Calculated properties

Compound; System; Functional; Remark; Quadrupole coupling C_Q of ¹¹⁵In [MHz]
reduced-density amorphous InGaZnO4 (ρ = 4.75 g cm⁻³); In atom (bonded to 5 O at 2.07 to 2.22 Å), non-defective cell, melt-quench realization 3; r2SCAN with semicore states; "such values missed their lab check, which had only other elements; a learned potential made the glass"; -228